First-principles data

4H-SiC in P63mc, H on C's site, 4H polytype, quasi-cubic (k) C site, charge -1, H relaxed off the site, no free-carrier scattering, 1e20 defects/cm³, averaged over directions by PBEsol (partly with r²SCAN force constants) + T-matrix and Boltzmann transport (remark: the same calculation in r2SCAN missed its lab check on dopants that give free carriers; from a small supercell, whose images affect the defect strongly; rough, as a distortion around the defect is nearly unstable) → lattice thermal conductivity κ_L at 300 K in the mass-only approximation for defect scattering 405 W m⁻¹ K⁻¹
wurtzite aluminum nitride, Co_Al, defects with charge +1 and 5 unpaired electrons, no phonon scattering by free carriers, mean over crystal directions by HSE06 (partly with r²SCAN force constants) + T-matrix and Boltzmann transport (remark: the same calculation in r2SCAN missed its lab check on dopants that give free carriers; the defect's scattering is probably a little low; leaves out scattering by the defect's spin or reorientation) → lattice thermal conductivity at 300 K for a defect concentration of 1 × 10¹⁷ cm⁻³ 340 W m⁻¹ K⁻¹, κ_L at 300 K with 1 × 10¹⁸ defects/cm³ 336 W m⁻¹ K⁻¹, κ_ph (T = 300 K, n_def = 1 × 10¹⁹ cm⁻³) 304 W m⁻¹ K⁻¹, phononic thermal conductivity at 300 K with 1 × 10²⁰ defects per cubic centimeter 191 W m⁻¹ K⁻¹, phonon thermal conductivity at 300 K and a defect density of 1 × 10²¹ cm⁻³ 76.8 W m⁻¹ K⁻¹